compound & symmetry & system & method & remark & result \\
\hline
Ge4S5Te3 & P3m1 & - & HSE06+D3(BJ) & doubtful: it includes the strain energy of another functional's geometry & ΔH$_{f}$ -0.1 eV atom⁻¹ \\
WMoRuNi & #25 & -0.8% uniaxial strain along [010] & r2SCAN & - & atomic volume 14 Å³/atom \\
Sr2NiTaO6 & Fm-3m & - & CHGNet 0.3.0 (machine-learned potential) & - & lowest optical phonon frequency at Γ (imaginary shown as negative) -66.79 1/cm \\
ZrMo$_{3}$ & #225 & - & EAM (force field) & - & polycrystalline shear modulus in the Voigt-Reuss-Hill approximation 92.75 GPa; polycrystalline Young's modulus (Hill) 245.7 GPa; C$_{11}$ 344.9 GPa; C$_{12}$ 178.1 GPa; C$_{44}$ 99.53 GPa; polycrystalline Poisson's ratio ν (Hill average) 0.325 \\
CoPd5 & P-62m & spins up-up-down & PBEsol & - & DOS within ~0.4 eV of E$_{F}$ 1.559 states/eV per atom; DOS spin polarization near E$_{F}$ -15.55 %; maximum atom-resolved spin moment 2.177 Bohr magnetons; total energy relative to the calculation initialised with parallel magnetic moments 80.56 meV per Co atom \\
CdCu$_{8}$ & #139 & - & SevenNet-l3i5 (machine-learned potential) & without LO-TO splitting & top zone-centre optical mode 226 1/cm \\
Sc$_{4}$NiPt$_{2}$Pd & #166 & - & MACE-MPA-0 (machine-learned potential) & - & B$_{0}$ 120 GPa \\
CsClF & #139 & - & BEEF-vdW & doubtful & orientationally averaged effective hole mass (harmonic average) 6.957 m0 \\
K$_{2}$HfBr$_{5}$I & #107 & - & M11 & - & onset of the high-absorption region (α ≥ 10/μm) 8.858 eV; R(589 nm) 5.893 %; RI at 589 nm 1.641; imaginary part of the refractive index at 589 nm 0.000; RI at 193 nm 1.786; imaginary part of the refractive index at 193 nm 0.000 \\
W2GeSn3 & Cm & - & PET-OMAD-S (machine-learned potential) & without LO-TO splitting & top zone-centre optical mode 233 1/cm \\
Ga$_{6}$AlNSb$_{6}$ & #44 & - & HSE06 & - & ΔH$_{f}$ -0.1 eV atom⁻¹ \\
Ir$_{7}$Pt & #42 & -3% uniaxial strain along [001] & PBEsol & - & atomic volume 14 Å³/atom \\